First-principles data

| formula | case | method | remark | segregation energy at the most favourable site relative to the corresponding bulk CuAl2 site, negative if bound [eV] |
|---|---|---|---|---|
| (101) symmetric tilt grain boundary about the [010] axis in θ-CuAl2, with Sn replacing Al | solute coverage 1.08 atoms/nm² | GGA-PBEsol | not checked against measurements; a lower structure of the clean boundary exists | -0.32 |